According to LAK on r2SCAN geometries, an In atom (neighbours O at 2.08, 2.11, 2.20, 2.24, 2.25 and 2.41 Å; nearest metal Zn at 2.99 Å; 4.59 Å from the defect) at an O vacancy (charge +1; the missing O was bonded to 2 Ga and 1 Zn; nearest metals Ga at 1.7 Å, Zn at 1.9 Å, In at 2.8 Å, Ga at 2.8 Å and In at 3.4 Å) in amorphous InGaZnO4 (remark: a learned potential made the glass; this form is never the stable one in HSE06) has a net s spin on the atom (in its PAW sphere) of 0.004 electrons, a net p spin on the atom (in its PAW sphere) of 0.002 electrons and a net d spin on the atom (in its PAW sphere) of 0.001 electrons. According to HSE06 on r2SCAN geometries, an H atom (neighbours Ga at 1.71 Å (which has 3 O), Ga at 1.74 Å (4 O); nearest O at 2.50 and 2.58 Å) at an O vacancy holding one H (charge 0; as H on metal; the missing O was bonded to 3 Ga; nearest metals Ga at 1.8 Å, Ga at 1.8 Å, Ga at 1.9 Å, Ga at 3.1 Å and Ga at 3.7 Å) in amorphous Ga₂O₃ (remark: a learned potential made the glass; this form is never the stable one in HSE06) has a net s spin on the atom (in its PAW sphere) of 0.000 electrons. According to HSE06 on r2SCAN geometries, an In atom (neighbours O at 2.09, 2.14, 2.15, 2.24 and 2.27 Å; nearest metal Zn at 2.83 Å; 2.19 Å from the defect) at an O vacancy (charge +1; the missing O was bonded to 1 In, 1 Ga and 2 Zn; nearest metals Zn at 1.8 Å, Ga at 1.9 Å, In at 2.2 Å, Zn at 2.4 Å and In at 3.4 Å) in a-InGaZnO (In:Ga:Zn = 1:1:2) (remark: a learned potential made the glass; it may ionize in a larger cell; this form is never the stable one in HSE06) has a net s spin on the atom (in its PAW sphere) of 0.008 electrons, a net p spin on the atom (in its PAW sphere) of 0.012 electrons and a net d spin on the atom (in its PAW sphere) of 0.007 electrons. According to r2SCAN, a Ga atom (neighbours O at 1.90, 1.93, 1.93, 1.98 and 2.02 Å; nearest metal Ga at 2.97 Å; 3.43 Å from the defect) at interstitial H (charge 0; as H on metal; nearest metals Zn at 2.0 Å, Ga at 2.1 Å, Ga at 2.6 Å, Ga at 2.9 Å and Ga at 3.2 Å) in amorphous In-Ga-Zn oxide (In:Ga:Zn = 1:4:1) (remark: a learned potential made the glass; this form is never the stable one in HSE06) has a net s spin on the atom (in its PAW sphere) of -0.001 electrons, a net p spin on the atom (in its PAW sphere) of -0.001 electrons and a net d spin on the atom (in its PAW sphere) of 0.000 electrons. At the HSE06 on r2SCAN geometries level, a Ga atom (neighbours O at 1.88, 1.89, 1.95, 1.99 and 2.00 Å; nearest metal Ga at 3.11 Å; 5.58 Å from the defect) at an O vacancy holding one H (charge 0; as H on metal; the missing O was bonded to 2 Ga and 1 Zn; nearest metals Zn at 1.9 Å, Ga at 1.9 Å, Ga at 2.3 Å, Zn at 3.3 Å and Ga at 3.3 Å) in amorphous ternary oxide containing gallium and zinc in a mole ratio of 1 to 1 (remark: a learned potential made the glass; this form is never the stable one in HSE06) shows a net s spin on the atom (in its PAW sphere) of -0.001 electrons, a net p spin on the atom (in its PAW sphere) of -0.002 electrons and a net d spin on the atom (in its PAW sphere) of 0.000 electrons. At the HSE06 on r2SCAN geometries level, a Ga atom (neighbours O at 1.81, 1.84, 1.87 and 1.88 Å; nearest metal Zn at 2.89 Å; 2.83 Å from the defect) at interstitial H (charge 0; as H on metal; nearest metals Zn at 1.7 Å, Zn at 1.7 Å, Ga at 2.8 Å, Zn at 2.8 Å and Zn at 3.1 Å) in a-InGaZnO (In:Ga:Zn = 1:3:6) (remark: a learned potential made the glass; the structure isn't a minimum in HSE06; this form is never the stable one in HSE06) shows a net s spin on the atom (in its PAW sphere) of -0.002 electrons, a net p spin on the atom (in its PAW sphere) of -0.003 electrons and a net d spin on the atom (in its PAW sphere) of 0.001 electrons. At the HSE06 on r2SCAN geometries level, an O atom (neighbours Ga at 1.81 Å (which has 4 O), Zn at 1.91 Å (4 O), Zn at 1.96 Å (5 O); 5.08 Å from the defect) at interstitial H (charge 0; as H on metal; nearest metals Zn at 1.7 Å, Zn at 1.8 Å, Zn at 2.1 Å, Ga at 3.3 Å and Ga at 3.5 Å) in amorphous ternary oxide containing gallium and zinc in a mole ratio of 2 to 1 (remark: a learned potential made the glass; this form is never the stable one in HSE06) shows a net s spin on the atom (in its PAW sphere) of 0.003 electrons and a net p spin on the atom (in its PAW sphere) of 0.067 electrons. According to LAK on r2SCAN geometries, an O atom (neighbours In at 2.07 Å (which has 6 O), In at 2.16 Å (4 O), In at 2.28 Å (6 O), In at 2.51 Å (6 O); 3.25 Å from the defect) at an O vacancy (charge +1; the missing O was bonded to 2 In and 1 Ga; nearest metals In at 1.9 Å, In at 2.0 Å, Ga at 2.8 Å, In at 3.2 Å and In at 4.0 Å) in a-InGaZnO (In:Ga:Zn = 4:1:1) (remark: a learned potential made the glass; it may ionize in a larger cell; this form is never the stable one in HSE06) has a net s spin on the atom (in its PAW sphere) of 0.004 electrons and a net p spin on the atom (in its PAW sphere) of 0.042 electrons.